a-HfO2 with an OH site density of 6.7 sites/nm², reaction O-H* + HfCp(OMe)3 → O-Hf(C5H5)(OMe)2* + MeOH (HfCp(OMe)3 = (cyclopentadienyl)trimethoxohafnium) at a full inhibitor layer of (dimethylamino)trimethylsilane (bound by SiMe3(NMe2) + H* → SiC3H9* + C2H7N; 2.5 per nm²), less one molecule per cell,, 1.19 nm² cell | r2SCAN+rVV10 (remark: not checked against measurements; one patch of a glass that a learned potential made) | transition-state energy (relative to the separated reactants) -0.77 eV | activation barrier (from the adsorbed state) 0.86 eV | shift of the transition-state energy by the inhibitor (inhibited less uninhibited surface, each at its best site) 1.23 eV | reaction energy (from the separated reactants to the separated products) -0.26 eV
clean Ru(0001) surface, reaction [C2H3O2]* + CoCp(CO)2 → [C2H3O2]Co(C5H5)(CO)* + CO (CoCp(CO)2 = dicarbonyl(cyclopentadienyl)cobalt) at a full inhibitor layer of acetic acid (bound by AcOH → C2H3O2* + ½ H2; 7.6 per nm²), 1.57 nm² cell | optB88-vdW//r2SCAN+rVV10 (remark: not checked against measurements; its electronic state is in doubt) | transition-state energy (relative to the separated reactants) 1.71 eV | activation barrier (from the adsorbed state) 2.28 eV
a-SiO2 with an OH site density of 4.1 sites/nm², reaction O-H* + Ru(EtCp)(NC4H4) → O-Ru(EtCp)* + pyrrole (Ru(EtCp)(NC4H4) = (ethylcyclopentadienyl)(pyrrolyl)ruthenium) at a full inhibitor layer of (dimethylamino)trimethylsilane (bound by SiMe3(NMe2) + H* → SiC3H9* + C2H7N; 2.8 per nm²), 1.45 nm² cell | HSE06-D3(BJ)//r2SCAN+rVV10 (remark: not checked against measurements; one patch of a glass that a learned potential made; the slab has a lower form) | transition-state energy (relative to the separated reactants) 0.22 eV | activation barrier (from the adsorbed state) 0.90 eV | shift of the transition-state energy by the inhibitor (inhibited less uninhibited surface, each at its best site) 0.62 eV | reaction energy (from the separated reactants to the separated products) 1.20 eV
clean W(110) surface, reaction Ta(NMe2)5 → Ta(NMe2)4* + NMe2* (Ta(NMe2)5 = pentakis(dimethylamido)tantalum) at a full inhibitor layer of aniline (bound by aniline → C6H6N* + ½ H2; 2.7 per nm²), 1.48 nm² cell | optB88-vdW//r2SCAN+rVV10 (remark: not checked against measurements) | transition-state energy (relative to the separated reactants) 1.62 eV | activation barrier (from the adsorbed state) 2.84 eV | shift of the transition-state energy by the inhibitor (inhibited less uninhibited surface, each at its best site) 3.57 eV
O-terminated TiN(111) with 1 ML O on the sites of the next N layer and H on 1/3 of the O atoms, reaction O-H* + Ru(cymene)(chd) → O-Ru(chd)(cymene·H)* (Ru(cymene)(chd) = (1,3-cyclohexadiene)(p-cymene)ruthenium), 0.93 nm² cell | r2SCAN+rVV10 (remark: this method missed its lab check on barriers; from a constrained structure, not a true saddle) | transition-state energy (relative to the separated reactants) 0.00 eV
clean Cu(111) surface, reaction Ru(EtCp)(dmpd) → Ru(dmpd)* + EtCp* (Ru(EtCp)(dmpd) = (2,4-dimethylpentadienyl)(ethylcyclopentadienyl)ruthenium) at a full inhibitor layer of butanethiol (bound by BuSH → C4H9S* + ½ H2; 6.1 per nm²), less one molecule per cell,, 1.48 nm² cell | optB88-vdW//r2SCAN+rVV10 (remark: not checked against measurements; a surface atom is drawn up, over an unknown barrier; from a constrained structure, not a true saddle; its electronic state is in doubt) | transition-state energy (relative to the separated reactants) 3.28 eV | activation barrier (from the adsorbed state) 4.12 eV | shift of the transition-state energy by the inhibitor (inhibited less uninhibited surface, each at its best site) 2.94 eV